Computed values

- a free-standing (010) film of 12 cation layers cut from monoclinic (P21/c) ZrO2, bare: r²SCAN+rVV10 (remark: not checked against measurements) mean bond length in cation layer 1 (counted from the surface, mean of both faces) 2.092 Å, mean bond length in cation layer 2 (counted from the surface, mean of both faces) 2.145 Å, mean bond length in cation layer 3 (counted from the surface, mean of both faces) 2.140 Å, mean bond length in cation layer 4 (counted from the surface, mean of both faces) 2.142 Å, mean bond length in cation layer 5 (counted from the surface, mean of both faces) 2.142 Å, mean bond length in cation layer 6 (counted from the surface, mean of both faces) 2.143 Å